Mg2PBr (P3m1) | SevenNet-l3i5 (machine-learned potential) | frequency of the lowest Γ-point optical mode (negative values denote imaginary frequencies) 67.66 cm⁻¹
Ca₃NSb (Pm3̄m) | DFT-PBE | frequency of the lowest Γ-point optical mode (negative values denote imaginary frequencies) 105.1 cm⁻¹
smithsonite (ZnCO3) (R-3c), -3.6% uniaxial strain along [0001] | DFT-PBEsol | frequency of the lowest Γ-point optical mode (negative values denote imaginary frequencies) 143.8 cm⁻¹ | average ε_∞ 3.518 | directionally averaged long-wavelength refractive index 1.875 | Δn (n_e − n_o) -0.272 [measured: unstrained ZnCO3 (R-3c): refractive index = 1.7; unstrained ZnCO3 (smithsonite, R-3c): size of the birefringence = 0.227 (at 589 nm)]
Si₂GeSn (P4̄m2), +0.5% isotropic strain within the (110) plane | DFT (r2SCAN) | frequency of the lowest Γ-point optical mode (negative values denote imaginary frequencies) 86.80 cm⁻¹
cubic CaZrO3 (Pm-3m), at 1.5 GPa | DFT-PBEsol | frequency of the lowest Γ-point optical mode (negative values denote imaginary frequencies) -182.7 cm⁻¹
ThAu2Al2 (P4/nmm), +1.5% biaxial strain in the (110) plane | PET-OMat-S (machine-learned potential) | frequency of the lowest Γ-point optical mode (negative values denote imaginary frequencies) 51.37 cm⁻¹
PbSnO₂ (P4mm), (001)-plane biaxial strain: +3.6%, cell clamped out of plane | rev-vdW-DF2 | frequency of the lowest Γ-point optical mode (negative values denote imaginary frequencies) 89.32 cm⁻¹
Al₅As₂Sb₃ (I4̄m2), (001)-plane biaxial strain: +1.5%, cell clamped out of plane | DFT-PBEsol | frequency of the lowest Γ-point optical mode (negative values denote imaginary frequencies) 54.29 cm⁻¹
wurtzite InP (P63mc), +2% biaxial strain in the (0001) plane, other dimensions held | Vashishta (force field) | frequency of the lowest Γ-point optical mode (negative values denote imaginary frequencies) 77.48 cm⁻¹
Zn₃SeTe₂ (Cmc2₁) | PBE+D3 | frequency of the lowest Γ-point optical mode (negative values denote imaginary frequencies) 30.68 cm⁻¹
cubic perovskite SrTaO₃ | DFT-PBEsol | frequency of the lowest Γ-point optical mode (negative values denote imaginary frequencies) 84.13 cm⁻¹
InGaAl2N4 (I-4) | DFT (LDA) | frequency of the lowest Γ-point optical mode (negative values denote imaginary frequencies) 179.1 cm⁻¹ | average ε_∞ 5.510 | directionally averaged long-wavelength refractive index 2.347 | Δn (n_e − n_o) -0.018
wurtzite CdSe (P63mc) | PET-MAD-S 1.6 (machine-learned potential) | frequency of the lowest Γ-point optical mode (negative values denote imaginary frequencies) 38.93 cm⁻¹
wurtzite MgSe (P63mc) | DFT-PBEsol | frequency of the lowest Γ-point optical mode (negative values denote imaginary frequencies) 53.76 cm⁻¹ | average ε_∞ 4.725 | directionally averaged long-wavelength refractive index 2.174 | Δn (n_e − n_o) 0.031 [measured: MgSe (phase not stated): refractive index = 2.48 (at 589 nm); MgSe (rock-salt, Fm-3m): electronic permittivity = 5.95]
zinc-blende HgSe, +1.2% isotropic strain within the (111) plane | DFT (LDA) | frequency of the lowest Γ-point optical mode (negative values denote imaginary frequencies) 132.4 cm⁻¹
SnGeSi4N8 (Pm) | GFN1-xTB (tight binding) | frequency of the lowest Γ-point optical mode (negative values denote imaginary frequencies) 90.66 cm⁻¹
RbInTe₂ (I4/mcm) | DFT-PBE | frequency of the lowest Γ-point optical mode (negative values denote imaginary frequencies) 44.02 cm⁻¹
LiAgH₂ (R3̄m) | PET-MAD-S 1.6 (machine-learned potential) | frequency of the lowest Γ-point optical mode (negative values denote imaginary frequencies) -232.4 cm⁻¹
Ba₂LaSbO₆ (R3̄) | DFT-PBE | frequency of the lowest Γ-point optical mode (negative values denote imaginary frequencies) 35.10 cm⁻¹
Sn₇Si₃ (Imm2) | PET-OMAD-S (machine-learned potential) | frequency of the lowest Γ-point optical mode (negative values denote imaginary frequencies) 23.01 cm⁻¹
Fe₄PtPdNi₂ (Pmm2) | EAM (force field) | frequency of the lowest Γ-point optical mode (negative values denote imaginary frequencies) 99.62 cm⁻¹
Zr₃SiO₄ (Imm2) | PET-OMat-S (machine-learned potential) | frequency of the lowest Γ-point optical mode (negative values denote imaginary frequencies) -225.4 cm⁻¹
Ba2HfO4 (I4/mmm), at 8 GPa | MACE-MPA-0 (machine-learned potential) | frequency of the lowest Γ-point optical mode (negative values denote imaginary frequencies) 94.95 cm⁻¹
AuAlF₄ (Cmmm) | DFT-PBEsol (remark: doubtful) | frequency of the lowest Γ-point optical mode (negative values denote imaginary frequencies) -58.80 cm⁻¹ | average ε_∞ 2.988 | directionally averaged long-wavelength refractive index 1.729
Sc3Ga2AlN6 (C2/m) | PET-MAD-S 1.6 (machine-learned potential) | frequency of the lowest Γ-point optical mode (negative values denote imaginary frequencies) 24.94 cm⁻¹
Ga₄TeSe₂S (P3m1) | r2SCAN+D3(BJ) | frequency of the lowest Γ-point optical mode (negative values denote imaginary frequencies) -31.40 cm⁻¹
BaCa₇Zn₄S₁₂ (Pm) | PET-OMat-S (machine-learned potential) | frequency of the lowest Γ-point optical mode (negative values denote imaginary frequencies) 40.63 cm⁻¹
ZnGeN2 (R3m) | vdW-DF-cx | frequency of the lowest Γ-point optical mode (negative values denote imaginary frequencies) 122.5 cm⁻¹
LiPO3 (R3m) | PBE+D3 | frequency of the lowest Γ-point optical mode (negative values denote imaginary frequencies) -67.48 cm⁻¹
MgCoO₂ (Pmc2₁) | rigid-ion Morse (force field) (remark: not the ground state) | frequency of the lowest Γ-point optical mode (negative values denote imaginary frequencies) 95.68 cm⁻¹
La₂PdCoSi₄ (Amm2) | PET-OMat-S (machine-learned potential) | frequency of the lowest Γ-point optical mode (negative values denote imaginary frequencies) 48.95 cm⁻¹
Sc2InAl2N5 (Immm) | DFT-PBEsol | frequency of the lowest Γ-point optical mode (negative values denote imaginary frequencies) -120.2 cm⁻¹